Computed values

Sr3NF3 (P21/m, No. 11)
functional: HSE06
cell volume per atom: 19 Å³/atom